HSE06@PBE predicts that PbZn3Se2Te2 (space group Cm) has a computed smallest direct gap of 2.038 eV. DFT-PBEsol predicts that CeMg (space group No. 221) (+1.6% uniaxial strain along [001]) (remark: without LO-TO splitting) has a highest zone-center phonon of 226 cm-1. optB88-vdW predicts that CdSn2CuO4 (space group No. 99) (remark: doubtful: it includes the strain energy of another functional's geometry) has a formation energy of -1.0 eV/atom. DFT (r2SCAN) gives ScPS4 (space group I-4) (remark: doubtful: it relaxed to a cell whose proportions differ from the given one's by over 8%; without LO-TO splitting) a highest zone-center phonon of 540 cm-1. DFT (LDA) predicts that ε-NbN (started as P63/mmc (form 1)) has a density of states within about 0.2 eV of the Fermi level of 0.687 states/eV per atom. revPBE gives Au4CuAgSn6 (space group No. 156) (+1% uniaxial strain along [0001]) a density of states within about 0.4 eV of the Fermi level of 0.336 states/eV per atom. PET-OMat-S (machine-learned potential) gives HfTiN (space group No. 6) a shear modulus (Hill average) of 117.5 GPa, a Young's modulus (Hill average) of 292.7 GPa, a Poisson's ratio (Hill average) of 0.246, a longitudinal speed of sound in a polycrystal of 6.053 km/s, a transverse speed of sound in a polycrystal of 3.514 km/s and an elastic Debye temperature of 481.8 K. DFT-PBE gives a 2D sheet of HfVSe2Te2 (-1% uniaxial strain along a shortest lattice vector) a lattice constant a of 3.660 Å, a lattice constant b of 6.402 Å, a mean distance to the nearest neighbour of 2.637 Å, a height between the outermost atoms of 3.429 Å, a shortest distance from Hf to its first shell of neighbours of 2.615 Å and a longest distance from Hf to its first shell of neighbours of 2.907 Å.